Simulation summary

sphalerite-type CdTe, cadmium–tellurium divacancy (VCd–VTe), charge +2, atom: Cd with 3 Te at 2.74 to 2.78 Å, 3.5 Å from the defect by r2SCAN ΔSCF (remark: such values missed their lab check, which had only other elements) -> core-level Cd 3d binding-energy shift (relative to the perfect crystal) 0.94 eV, initial-state part of the Cd 3d shift (relative to the perfect crystal) 0.86 eV, final-state (screening) part of the Cd 3d shift (relative to the perfect crystal) 0.08 eV